Computed values

rhombohedral AuO2Sc (R-3m) | DFT (r2SCAN) | hydrostatic pressure coefficient of the energy gap: -8.3 meV/GPa | calculated volume deformation potential of the band gap aV: 1.17 eV | calculated dE_g^dir/d ln V: 2.87 eV | bulk modulus: 142 GPa